compound; symmetry; case; functional; remark; result
beta-Si3N4; P63/m; interstitial H next to interstitial O, net spin 1 μB at charge -2 and 0 μB at charge -3, in a metastable form at charge -2; DD-r²SCAN; "one charge is never the lowest (negative U); the pair isn't bound at some charges"; "mass-weighted displacement ΔQ between the charge states (-2/-3) 1.78 amu^½ Å; largest displacement of an atom between the charge states (-2/-3) 0.39 Å"
monoclinic HfO2; P21/c; interstitial N, net spin 0 μB at charge -1 and 1 μB at charge -2; DFT-HSE06; one charge is never the lowest (negative U); "mass-weighted displacement ΔQ between the charge states (-1/-2) 6.18 amu^½ Å; largest displacement of an atom between the charge states (-1/-2) 0.75 Å"
elemental silicon (Si); -; substitutional indium neighboring a lattice vacancy (InSi–VSi), net spin 1 μB at charge 0 and 2 μB at charge -1; DFT-r2SCAN; "it has rearranged away from the named sites; the spin is unsure"; "mass-weighted displacement ΔQ between the charge states (0/-1) 0.42 amu^½ Å; largest displacement of an atom between the charge states (0/-1) 0.02 Å"
α-quartz SiO2; P3221; As on Si's site next to a vacancy of O, net spin 1 μB at charge 0 and 0 μB at charge -1; DFT-r2SCAN; -; "mass-weighted displacement ΔQ between the charge states (0/-1) 4.37 amu^½ Å; largest displacement of an atom between the charge states (0/-1) 0.37 Å"